DFT results

[HSE06] Pt9In2Bi [P4/mmm], Sb substituting for Bi, 1 in 4: ΔE_sub = -0.70 eV
[HSE06] AlN, niobium on the aluminum site, 1 out of 24: calculated maximum bandgap in the neighbourhood of the Fermi energy = 2.952 eV, calculated E_gap (HOMO-LUMO) = 2.264 eV, net spin magnetic moment per cell = 2 μ_B [lab value: undoped AlN (P63mc): band gap 6.02 eV]